DFT results

W3TaSi8 (space group C2/m), neutral V_Si defect (site 2 of 4), 36-atom cell by WC -> DOS near E_F (about ±0.4 eV) 0.301 states/eV per atom
wurtzite GaN (space group P63mc), neutral N interstitial, 36-atom cell by DFT-PBEsol -> maximum change in position of a host atom 0.758 Å
AlGaB4N6 (space group Cm) by HSEsol -> theoretical width of the largest electronic gap close to E_F 5.582 eV, theoretical HOMO-LUMO gap 5.582 eV
CuSn4 (space group Ccce), (110) surface, 5.6 Å film by DFT (r2SCAN) -> work function φ 4.4 eV